formula & method & remark & activation barrier from the adsorbed reactant [eV] \\
\hline
scission of surface-bound CCCHCHCC into surface-bound CHCHCC and C2 on Mo(321) & r2SCAN+rVV10//rev-vdW-DF2 & the same calculation in rev-vdW-DF2 missed its lab check & 0.93 \\